{"compound": "Sb2SeTe2", "space_group": "P21/m", "system": "sheet, 2-layer stack", "method": "HSE12s", "CBM depth below vacuum [eV]": 4.40}
{"compound": "θ-TaN", "system": "Pd_Ta, x_Pd = 5.56%", "method": "r2SCAN meta-GGA", "density of states N(E) averaged over approximately EF ± 0.4 eV [states/eV per atom]": 0.124}
{"compound": "MgWPt2", "space_group": "P4/mmm", "system": "neutral Pt vacancy, 32-atom cell", "method": "HSE06 hybrid DFT", "density of states N(E) averaged over approximately EF ± 0.4 eV [states/eV per atom]": 0.374}
{"compound": "cubic AlF3", "system": "neutral Al_i, supercell size: 64 atoms", "expt.": "undoped AlF3 (R-3c): band gap 11.0 eV (approximate value)", "method": "r2SCAN+D3(BJ)-ATM", "theoretical largest spacing between adjacent energy levels near the Fermi level [eV]": 4.500, "theoretical E_gap (HOMO-LUMO) [eV]": 0.000}
{"compound": "UMoB4", "space_group": "Cmmm", "system": "Ta_U, on 1 of 4 sublattice sites", "method": "r2SCAN meta-GGA", "remark": "doubtful", "total magnetic moment per cell [Bohr magnetons]": 3.657}
{"compound": "(110)-oriented Rh3NiGa2 surface", "space_group": "P4/mmm", "system": "t_film = 8.4 Å", "method": "r2SCAN meta-GGA", "electron work function [eV]": 4.72}
{"compound": "MgPSe3", "system": "sheet", "method": "r2SCAN meta-GGA", "lattice constant a [angstrom]": 6.423, "distance between the outermost atomic planes [angstrom]": 3.427}
{"compound": "Be2SnSiP4", "space_group": "I-4", "method": "DFT (PBEsol)", "volume per atom [Å^3/atom]": 17.9}
{"compound": "AuAg2", "space_group": "Fddd", "system": "Zn_Ag (next to 8 Ag and 4 Au), on 1 of 16 sublattice sites", "method": "r2SCAN+SOC", "remark": "doubtful: it includes the strain energy of another functional's geometry", "substitution energy E_sub [eV]": -0.20}
{"compound": "La2Pd3Ga4Sn", "space_group": "P-4m2", "system": "neutral H_i, 30-atom supercell, referenced to the pure elements", "method": "r2SCAN+D3(BJ)-ATM+SOC", "remark": "doubtful: it includes the strain energy of another functional's geometry", "defect formation energy [eV]": -0.12}
{"compound": "(010)-oriented Ag2SiSe3 surface", "space_group": "P21/c", "system": "t_film = 10.3 Å", "method": "N12", "remark": "doubtful: it includes the strain energy of another functional's geometry", "surface energy per unit area [J m⁻²]": 0.17}
{"compound": "(001)-oriented Ba3Sr surface", "space_group": "Cmcm", "system": "t_film = 10.3 Å", "method": "DFT (PBEsol)", "surface energy per unit area [J m⁻²]": 0.37}
{"compound": "Mg5Ag4Zn", "space_group": "P4/mmm", "method": "AM05", "remark": "doubtful", "density of states N(E) averaged over approximately EF ± 0.4 eV [states/eV per atom]": 0.275}
{"compound": "CsRbNa2Cu2P2", "space_group": "Pm", "method": "r2SCAN meta-GGA", "Hill-averaged shear modulus GH [GPa]": 10.52, "VRH-averaged elastic modulus E [GPa]": 27.04, "mixing energy relative to CsNaCuP and RbNaCuP in the P21/m structure [meV/atom]": 5.013, "Hill-averaged Poisson ratio": 0.285, "longitudinal wave velocity of the polycrystalline aggregate [km/s]": 3.193, "transverse acoustic velocity vT in polycrystalline form [km/s]": 1.752}
{"compound": "CaMg2Al2N4", "space_group": "Cm", "method": "DFT (PBEsol)", "volume per atom [Å^3/atom]": 12.0}
{"compound": "HgIrCl6", "space_group": "C2", "system": "sheet, 2-layer stack", "method": "BEEF-vdW", "magnetic moment per atom [Bohr magnetons per atom]": 0.12}
{"compound": "Ta3NbRu12", "space_group": "Im-3m", "method": "GAM", "volume per atom [Å^3/atom]": 14.7}
{"compound": "Ti4C3Ge MAX phase", "method": "MS1", "density of states N(E) averaged over approximately EF ± 0.4 eV [states/eV per atom]": 0.267}
{"compound": "Ti5MoCu2", "space_group": "I4/mmm", "system": "neutral V_Cu, 32-atom supercell, referenced to the pure elements", "method": "HSE06 hybrid DFT", "remark": "doubtful: it includes the strain energy of another functional's geometry", "defect formation energy [eV]": 1.37}
{"compound": "HfTa4CN3", "space_group": "Cm", "method": "SG4", "volume per atom [Å^3/atom]": 11.7}
{"compound": "(110)-oriented CaLaYAg surface", "space_group": "P4mm", "system": "t_film = 10.2 Å", "method": "r2SCAN+D3(BJ)-ATM", "surface energy per unit area [J m⁻²]": 0.82}
{"compound": "TaAl6", "system": "(101) film, about 8 Å thick ({771} on the underlying cubic axes), with Cu for the outermost Al", "method": "DFT (PBEsol)", "density of states N(E) averaged over approximately EF ± 0.2 eV [states/eV per atom]": 0.580}
{"compound": "Ca2Cu4GaSi3", "space_group": "P-4m2", "system": "neutral Ca_Cu (site 1 of 3), supercell size: 30 atoms", "method": "r2SCAN+SOC", "density of states N(E) averaged over approximately EF ± 0.4 eV [states/eV per atom]": 0.362}
{"compound": "Ge3O4", "system": "(010) film, ≈12 Å thick, O → Se substitution at the outermost O sites", "method": "r2SCAN meta-GGA", "remark": "doubtful", "electron work function [eV]": 4.93}